First-principles data

Formula & Symmetry & System & Method & Remark & Surface formation energy [J/m^2] \\
\hline
AgBa2 & P-3m1 & (10-10) facet, film 4.1 angstroms in thickness & DFT-HSE06 & doubtful: it includes the strain energy of another functional's geometry & 0.4 \\
rutile MoO2 & - & (110) facet, film 3.5 angstroms in thickness & HISS & doubtful: it includes the strain energy of another functional's geometry & 1.5 \\
AgBaI3 & C2/m & (001) facet, film 20.3 angstroms in thickness & DFT-HSE06 & - & 0.1 \\
Sc4SbBi3 & P2/c & (010) facet, film 8.3 angstroms in thickness & DFT-HSE06 & doubtful: it includes the strain energy of another functional's geometry & 1.0 \\
Al2CuPd2Y3Mg & Amm2 & (110) facet, film 5.7 angstroms in thickness & DFT-HSE06 & doubtful: it includes the strain energy of another functional's geometry & 1.4 \\
MgLaRhSi2 & I-4m2 & (100) surface, 6.2 Å film & r2SCAN+SOC & doubtful: it includes the strain energy of another functional's geometry & 1.5 \\
ZnIr4Nb3 & P4/mmm & (110) facet, film 6.1 angstroms in thickness & DFT-HSE06 & doubtful: it includes the strain energy of another functional's geometry & 2.7 \\
Cu2Pt & P-3m1 & (11-20) facet, film 4.0 angstroms in thickness & r2SCAN+SOC & doubtful: it includes the strain energy of another functional's geometry & 2.0 \\
Nb4B2SnGe & P-6m2 & (11-20) surface, 4.9 Å film & PET-OMat-S (machine-learned potential) & - & 2.3 \\
Tl2MnSiSe4 & I-42m & (100) surface, 4.0 Å film & DFT-HSE06 & not the ground state & 0.2 \\
Ti3In2Se6 & C2/m & (010) surface, 5.3 Å film & MACE-MPA-0 (machine-learned potential) & - & 0.5 \\
Zn5Au & P21/m & (010) facet, film 8.0 angstroms in thickness & PET-MAD-S 1.6 (machine-learned potential) & doubtful & 0.9 \\
VHf4N4 & I4/m & (110) facet, film 19.5 angstroms in thickness & DFT-HSE06 & doubtful: it includes the strain energy of another functional's geometry & 2.9 \\
ZrMgO3 & R-3 & (10-11) facet, film 8.8 angstroms in thickness & rigid-ion Morse (force field) & - & 2.1 \\
Rh4Pd & Immm & (001) surface, 20.2 Å film & DFT-HSE06 & doubtful: it includes the strain energy of another functional's geometry & 2.6 \\
Al2BP3 & Imm2 & (100) facet, film 5.4 angstroms in thickness & DFT (LDA) & doubtful: it includes the strain energy of another functional's geometry & 1.2 \\